DFT results

r2SCAN+rVV10//rev-vdW-DF2 predicts that the elementary step AlH3F* → AlH2F* + H* at the Al/Ir-terminated (110) surface of IrAl (remark: the same calculation in rev-vdW-DF2 missed its lab check; the barrier may be too low, as DFT didn't follow the whole path) has a reaction barrier measured from the adsorbed reactant of 0.22 eV.
optB88-vdW//rev-vdW-DF2 gives the reaction CH3CO* → CH3C* + O* on Ru(0001) (remark: the same calculation in rev-vdW-DF2 missed its lab check) a reaction barrier measured from the adsorbed reactant of 0.85 eV.